First-principles data

[r2SCAN+rVV10] α-cristobalite SiO2(101) with 4.9 single silanols per nm², band of the O-H stretch of weakly hydrogen-bonded OH bonded to Si (the lower in wavenumber of 2 such; 4 modes per cell), 1.6 nm² cell (remark: such values missed their lab check in r2SCAN+rVV10; rough for a hydrogen-bonded group): ν_anh (Morse estimate) = 3495 cm^-1